DFT results

We ran r2SCAN on Sr$_{2}$MgIr$_{3}$Sb$_{4}$ (space group P$\bar{4}$m2) and found that its mean Bader charge on strontium atoms is 1.42 e, its mean Bader charge on magnesium atoms is 1.57 e, its mean Bader charge on iridium atoms is -1.25 e and its mean Bader charge on antimony atoms is -0.17 e.
When ZnAl$_{2}$GeN$_{4}$ (space group I$\bar{4}$2m) is calculated with HSE06, the computed smallest direct band-gap energy E$_{g}$,dir is 4.23 eV and the computed band gap including spin-orbit coupling is 4.23 eV.
We ran r²SCAN+rVV10 on Y$_{8}$GeAs$_{3}$Te$_{4}$ (space group R$\bar{3}$m) (remark: metallic, and in good metals electrons carry most of the heat) and found that its Pugh's ratio B/G is 1.55, its v$_{l}$ is 4.81 km s⁻¹, its transverse speed of sound is 2.84 km s⁻¹, its mean sound velocity v$_{m}$ is 3.14 km s⁻¹, its Debye temp. is 313 K and its minimum lattice thermal conductivity is 0.65 W/m-K.
When La$_{3}$Rh$_{2}$In$_{4}$ (space group P$\bar{6}$) is calculated with r2SCAN, the worst-axis resistivity scaling figure of merit ρ$_{0}$ × λ is 44.6 ×10⁻¹⁶ Ω m².
When SrLaAl4 (space group F-43m) is calculated with r2SCAN, the ħω_p (intraband, unscreened) is 3.89 eV, the position of the lowest plasmon resonance is 12.76 eV, the LSPR quality factor −ε′/ε″ (λ = 633 nm) is 0.23, the solar absorptance at zero transmittance is 37 %, the T$_{lum}$ (film thickness 10 nm) is 19 % and the ⟨ε$_{2}$^inter⟩ (800–2500 nm) is 47.
When Bi$_{3}$AsS$_{6}$ (space group P2$_{1}$/m) is calculated with r²SCAN+rVV10, the linear pressure coefficient of E$_{g}$ is 24.6 meV/GPa, the computed band-gap deformation potential dE_g/d ln V is -0.71 eV, the computed hydrostatic deformation potential of the lowest direct gap (dE/d ln V) is -0.12 eV and the hydrostatic bulk modulus is 28.7 GPa.
When SrTeCl$_{6}$ (space group R$\bar{3}$) is calculated with r²SCAN+rVV10, the ab-plane effective electron mass is 1.5 m_0 and the c-axis electron effective mass is 1.2 m_0.
We ran r2SCAN on SmIr$_{2}$B$_{2}$ (space group Fddd) and found that its ε$_{2}$^inter(3 eV) is 14 and its ε$_{2}$^inter(5 eV) is 8.1.
We ran GW (G0W0 from r²SCAN) on SrYSi$_{4}$N$_{7}$ (space group P6$_{3}$mc) and found that its computed smallest direct band-gap energy E$_{g}$,dir is 4.94 eV, its Z factor at the valence band edge is 0.79, its quasiparticle weight at the conduction band minimum is 0.83, its computed band gap including spin-orbit coupling is 4.79 eV and its computed direct band gap with SOC is 4.94 eV.
We ran r²SCAN+U on CsU2O6 (space group Imma) and found that its electron density-of-states effective mass is 23 m_0, its conduction band effective density of states N$_{c}$ at 300 K is 2.8e+21 per cm³, its energy distance to the next-lowest conduction band with the same spin orientation is 0.00 eV, its hole DOS effective mass is 33 m_0, its valence band effective density of states N$_{v}$ at 300 K is 4.7e+21 per cm³ and its energy separation to the next valence band of the same spin is 1.11 eV.
When Li₃Y₃USe₈ (space group R3̄m, no. 166) is calculated with r²SCAN+rVV10, the formation energy per atom is -1.85 eV per atom.
When CsSmGeS$_{4}$ (space group P2$_{1}$2$_{1}$2$_{1}$) is calculated with HSE06 (remark: 4f levels left out), the computed smallest direct band-gap energy E$_{g}$,dir is 3.58 eV.
When Na$_{2}$ZnAsH (space group P2$_{1}$/m) is calculated with r2SCAN, the Zn 3d orbital occupancy per atom is 10, the VBM-referenced center of mass of the occupied Zn 3d partial DOS is -7.08 eV, the As 4s orbital occupancy per atom is 1.8, the VBM-referenced center of mass of the occupied As 4s partial DOS is -10.24 eV, the As 4p orbital occupancy per atom is 4.8 and the VBM-referenced center of mass of the occupied As 4p partial DOS is -1.86 eV.
When HfV$_{2}$O$_{6}$ (space group C2/m) is calculated with r²SCAN+U, the maximum sphere-projected spin moment is 0.73 Bohr magnetons.
We ran r2SCAN on SrPdAu$_{2}$Ge (space group Imm2) and found that its L* is 80, its a* value is -3, its b* (CIELAB color) is 8 and its C* is 8.
We ran r2SCAN on the 119Sn Mössbauer spectrum of MgGaSn (space group I4mm) and found that its chemical isomer shift of tin relative to SnO$_{2}$ or CaSnO$_{3}$ is 2.59 mm/s, its Sn quadrupole splitting is 0.45 mm/s, its principal component of the electric field gradient at the tin site is -5.46 ×10²¹ V/m² and its Sn-site field-gradient asymmetry parameter is 0.00.
We ran r2SCAN on Mg$_{2}$RhPt (space group P4/mmm) and found that its reflectance (λ = 450 nm) is 55 %, its reflectance (λ = 550 nm) is 61 %, its reflectance (λ = 633 nm) is 66 % and its reflectance (λ = 650 nm) is 66 %.
We ran r2SCAN on Cr$_{4}$AlSi (space group P4/mmm) and found that its d ln M/d ln V is 3.53 and its hydrostatic bulk modulus is 94.6 GPa.
We ran r2SCAN on Mg$_{2}$RuRhAs$_{2}$ (space group Ibam) and found that its PDOS(E$_{F}$) of ruthenium 4d orbitals per eV per atom of Ru is 0.84, its PDOS(E$_{F}$) of rhodium 4d orbitals per eV per atom of Rh is 0.40, its PDOS(E$_{F}$) of arsenic 4s orbitals per eV per atom of As is 0.039 and its PDOS(E$_{F}$) of arsenic 4p orbitals per eV per atom of As is 0.36.
When Ta$_{4}$BP (space group P4/mcc) is calculated with r2SCAN, the electronic DOS at the Fermi energy is 0.34 per eV per atom.
We ran r2SCAN on La$_{3}$Ag$_{3}$Ga$_{2}$ (space group Cmcm) and found that its spectral extent of optical hyperbolicity is 0.00 eV and its ⟨ε$_{2}$^inter⟩ (800–2500 nm) is 42.
When AgZn$_{7}$Ga$_{4}$ (space group P$\bar{3}$m1) is calculated with r2SCAN, the ε$_{2}$^inter(0.5 eV) is 157, the ε$_{2}$^inter(0.75 eV) is 117, the ε$_{2}$^inter(1 eV) is 65, the ε$_{2}$^inter(1.25 eV) is 36, the ε$_{2}$^inter(1.5 eV) is 34 and the ε$_{2}$^inter(2 eV) is 22.
We ran r²SCAN+U on Ag$_{3}$Ni$_{2}$F$_{7}$ (space group I4/mmm) and found that its avg. Bader vol. (Ag) is 18.9 Å³, its avg. Bader vol. (Ni) is 8.1 Å³ and its avg. Bader vol. (F) is 11.8 Å³.
When PrCuAl$_{3}$ (space group I4mm) is calculated with r2SCAN, the ε$_{2}$^inter(3 eV) is 16 and the ε$_{2}$^inter(5 eV) is 7.5.
We ran r²SCAN+rVV10 on Rb₂NaBiBr₆ (space group P2₁/c, no. 14) and found that its principal component of the electric field gradient at the rubidium site is -1.18 ×10²¹ V/m², its Rb-site field-gradient asymmetry parameter is 0.54, its magnitude of the Rb quadrupole coupling constant is 3.82 MHz, its maximum rubidium nuclear quadrupole resonance (NQR) frequency is 2.00 MHz, its principal component of the electric field gradient at the sodium site is 0.153 ×10²¹ V/m² and its Na-site field-gradient asymmetry parameter is 0.77.
We ran HSE06 on K$_{3}$NiO$_{2}$ (space group P4$_{2}$/mnm) and found that its computed smallest direct band-gap energy E$_{g}$,dir is 3.04 eV.
We ran r2SCAN on Pd4PtBi (space group C2/m) and found that its C$_{abs}$/V of a small sphere in water (400–700 nm) is 16 μm²/μm³ and its C$_{abs}$/V of a small sphere in water (700–1350 nm) is 3.6 μm²/μm³.
When Ca$_{2}$Cu$_{2}$Al$_{3}$ (space group C2/m) is calculated with r2SCAN, the formation energy per atom is -0.32 eV per atom.
When PbBiO$_{2}$I (space group Cmcm) is calculated with r²SCAN shifted to the HSE06 gap, the energy at which direct absorption first reaches 1 per micrometre is 3.42 eV, the computed optical absorption onset relative to E$_{g}$ is 0.59 eV, the energy at which direct absorption first reaches 10 per micrometre is 3.75 eV, the optical absorption coefficient for vertical transitions at a wavelength of 589 nm is 0.00 per μm and the theoretical maximum power conversion efficiency of a 0.5 μm thick solar cell from direct absorption is 1.3 %.
When BaSrVS$_{4}$ (space group P2$_{1}$/m) is calculated with r²SCAN+rVV10, the m*$_{h}$,b is 3.2 m_0, the hole effective mass along [10$\bar{1}$] is 5.1 m_0 and the effective hole mass 15° away from the [101] direction is 5.8 m_0.
When Ca$_{3}$CuGa$_{3}$Ge$_{2}$ (space group P$\bar{6}$2m) is calculated with r2SCAN, the reflectance (λ = 450 nm) is 56 %, the reflectance (λ = 550 nm) is 64 %, the reflectance (λ = 633 nm) is 60 % and the reflectance (λ = 650 nm) is 57 %.
We ran r²SCAN+rVV10 shifted to the HSE06 gap on Rb$_{2}$ZnAsH (space group P2$_{1}$/m) and found that its n(0) is 2.30, its electronic contribution to the dielectric constant is 5.30, its real part of the complex refractive index at 589 nm is 2.67, its double refraction at long wavelengths is 0.486, its refractive-index anisotropy at 589 nm is 0.849 and its energy at which direct absorption first reaches 1 per micrometre is 2.49 eV.